OFR2 gives SrMgNi2Si2 (space group P-3m1, trigonal) (fixed SrMgPt2Si2 cell) a density of states within about 0.2 eV of the Fermi level of 0.484 states/eV per atom.